First-principles data

Formula & Space group & Case & Method & Remark & Isotropic ¹⁷O hyperfine constant A_iso [MHz] & Anisotropic ¹⁷O hyperfine coupling constant b (A∥ = a + 2b) [MHz] \\
\hline
theta-alumina & - & F_O–Mg_Al complex, charge -1, spin 1/2, on the O site with 3 Al at a mean 1.83 Å and the Al site with 6 O at a mean 1.93 Å, about C1 symmetry, nucleus: O with 3 Al at 1.77 to 1.80 Å, 1.77 Å from the atom with the most spin & r²SCAN on HSE06 geometries & this charge is never the stable one; in a test radical the isotropic part was over 25% off the all-electron value & -162 & -11.9 \\
o-hafnium oxide & Pca21 & Al_Hf–F_O complex, charge -1, spin 1/2, on the O site with 3 Hf at a mean 2.10 Å, about C1 symmetry, nucleus: O with 4 Hf at 2.10 to 2.27 Å, 2.27 Å from the atom with the most spin & r²SCAN on HSE06 geometries & this charge is never the stable one; the electron may be partly the host's own; in a test radical the isotropic part was over 25% off the all-electron value & -19.8 & -6.97 \\